Calculated properties

crystal; functional; length of the longest Al-Cl bond within the adsorbed species [Å]
Al(CH3)Cl2 adsorbed on Al/Ir-terminated IrAl(110); rev-vdW-DF2; 2.35
Al(N(CH₃)₂)Cl₂ fragment on the aluminum-terminated RuAl(100) surface; rev-vdW-DF2; 2.29
Al(CH₃)Cl₂ on Al/Sc-terminated Al₃Sc(111); rev-vdW-DF2; 2.42